First-principles data

Formula; Case; Functional; Remark; Result
an extra Al atom in amorphous TiN; relaxed from the largest voids, mean over sites; DFT (r2SCAN); "this method missed its lab check; a learned potential made the glass; the glass settled further at some sites; other atoms move most in some hops; some hops don't start from their lowest state; single hops understate the barrier to diffusion"; "migration barrier of the lowest-energy single hop, relative to its starting site 1.62 eV; solution energy at the easiest hop's saddle against bulk Al 2.13 eV"
Ir_i in amorphous Ta36Si14N50; seeded in the largest open-volume sites and relaxed, site-averaged; RPBE on r2SCAN geometries; "the same calculation in r2SCAN missed its lab check; a learned potential made the glass; the glass settled further at some sites; single hops understate the barrier to diffusion"; "migration barrier of the lowest-energy single hop, relative to its starting site 1.60 eV; solution energy at the easiest hop's saddle against bulk Ir 2.07 eV"
an extra Ag atom in amorphous TaN; relaxed from the largest voids, mean over sites; RPBE on r2SCAN geometries; "the same calculation in r2SCAN missed its lab check; a learned potential made the glass; the glass settled further at some sites; single hops understate the barrier to diffusion"; "migration barrier of the lowest-energy single hop, relative to its starting site 2.62 eV; solution energy at the easiest hop's saddle against bulk Ag 4.36 eV"
Ir_i in amorphous Ta39Al14N47; seeded in the largest open-volume sites and relaxed, site-averaged; DFT (r2SCAN); "this method missed its lab check; a learned potential made the glass; the glass settled further at some sites; single hops understate the barrier to diffusion"; "migration barrier of the lowest-energy single hop, relative to its starting site 1.50 eV; solution energy at the easiest hop's saddle against bulk Ir 2.28 eV"
Rh_i in amorphous Ti42Si8N50; seeded in the largest open-volume sites and relaxed, site-averaged; PBEsol on r2SCAN geometries; "the same calculation in r2SCAN missed its lab check; a learned potential made the glass; single hops understate the barrier to diffusion"; "migration barrier of the lowest-energy single hop, relative to its starting site 0.94 eV; solution energy at the easiest hop's saddle against bulk Rh 1.12 eV"
Cu_i in amorphous Ni60Nb40; seeded in the largest open-volume sites and relaxed, site-averaged; RPBE on r2SCAN geometries; "the same calculation in r2SCAN missed its lab check; a learned potential made the glass; other atoms move most in some hops; single hops understate the barrier to diffusion"; migration barrier of the lowest-energy single hop, relative to its starting site 1.13 eV
Ag_i in amorphous Ti42Si8N50; seeded in the largest open-volume sites and relaxed, site-averaged; PBEsol on r2SCAN geometries; "the same calculation in r2SCAN missed its lab check; a learned potential made the glass; the glass settled further at some sites; single hops understate the barrier to diffusion"; "migration barrier of the lowest-energy single hop, relative to its starting site 1.90 eV; solution energy at the easiest hop's saddle against bulk Ag 2.70 eV"
W_i in amorphous Cu50Ta50; seeded in the largest open-volume sites and relaxed, site-averaged; RPBE on r2SCAN geometries; "the same calculation in r2SCAN missed its lab check; a learned potential made the glass; single hops understate the barrier to diffusion"; migration barrier of the lowest-energy single hop, relative to its starting site 1.15 eV
an extra W atom in amorphous TaN; relaxed from the largest voids, mean over sites; PBEsol on r2SCAN geometries; "the same calculation in r2SCAN missed its lab check; a learned potential made the glass; other atoms move most in some hops; the glass settled further at some sites; some hops end in hardly any well; single hops understate the barrier to diffusion"; "migration barrier of the lowest-energy single hop, relative to its starting site 1.91 eV; solution energy at the easiest hop's saddle against bulk W 2.70 eV"
Zn_i in amorphous Ti37Al27C36; seeded in the largest open-volume sites and relaxed, site-averaged; RPBE on r2SCAN geometries; "the same calculation in r2SCAN missed its lab check; a learned potential made the glass; a lower path may be missing; the glass settled further at some sites; some hops end in hardly any well; single hops understate the barrier to diffusion"; "migration barrier of the lowest-energy single hop, relative to its starting site 0.88 eV; solution energy at the easiest hop's saddle against bulk Zn 1.37 eV"
an extra Mo atom in amorphous Ti37Al27C36; relaxed from the largest voids, mean over sites; PBEsol on r2SCAN geometries; "the same calculation in r2SCAN missed its lab check; a learned potential made the glass; single hops understate the barrier to diffusion"; "migration barrier of the lowest-energy single hop, relative to its starting site 1.67 eV; solution energy at the easiest hop's saddle against bulk Mo 1.76 eV"
an extra W atom in amorphous Ti37Al27C36; relaxed from the largest voids, mean over sites; DFT (r2SCAN); "this method missed its lab check; a learned potential made the glass; other atoms move most in some hops; single hops understate the barrier to diffusion"; "migration barrier of the lowest-energy single hop, relative to its starting site 1.28 eV; solution energy at the easiest hop's saddle against bulk W 2.19 eV"